revTPSS run on Cs2PdHgI6 (I4/mmm) (remark: doubtful: it includes the strain energy of another functional's geometry) finished: E_f = -0.90 eV atom⁻¹
GGA-PBE run on Ge3Si (P3m1) finished: cell parameter a = 4.005 angstrom, c lattice constant = 19.83 angstrom
r²SCAN run on PtTe2, phosphorus atom occupying a tellurium lattice site in a sheet, dopant: P, 4.17% finished: valence band maximum below the vacuum level = 4.87 eV
PBE+D3(BJ) run on InGaN2(100) (Pmn21), 5.1 Å slab (remark: doubtful: it includes the strain energy of another functional's geometry) finished: specific surface energy = 1.66 J m⁻²
r2SCAN+rVV10 run on Mo3Fe3N (Fd-3m), neutral iron vacancy (6-fold site), 28-atom simulation cell, with respect to the elemental phases (remark: not the ground state; doubtful: it includes the strain energy of another functional's geometry) finished: ΔE_f = 0.55 eV
LAK run on In2GaAlAs4 (Cm) finished: calculated E_gap = 0.90 eV
GGA-PBE run on W2ReO9 (P-3m1) finished: density of electronic states g(E) within roughly 0.4 eV on either side of the Fermi level = 0.136 states/eV per atom
GGA-PBEsol run on Nb2SC MAX phase(11-20), 8.2 Å slab finished: specific surface energy = 2.21 J m⁻²
GGA-PBE run on ScAg2 (I4/mmm) finished: average volume per atom = 19.0 Å3/atom
PBE+D3(BJ) run on ZrSn3S8 (P-3m1) finished: E_f = -0.78 eV atom⁻¹
GGA-PBE run on hexagonal FeGe (P6/mmm), (10-10) surface, 5.7 Å film finished: average nearest-neighbor distance = 2.421 angstrom, vertical distance between the film's topmost and bottommost nuclei = 4.351 angstrom, minimum distance between any two atoms = 2.386 angstrom
DFT-LDA run on CaMoO4 (I41/a) finished: crystal density = 4.555 g cm⁻³, average nearest-neighbor distance = 1.872 angstrom, cell parameter a = 5.135 angstrom, c lattice constant = 11.06 angstrom, average bond length from Mo to its 4 closest atoms = 1.771 angstrom; vs measured: density = 4.35 g/cm³, a = 5.24, c = 11.46 Å (H0_4)